VCsBr3 (P6_3/mmc) was studied in LDA+U, where its magnetization M equals 0.6 Bohr magnetons per atom.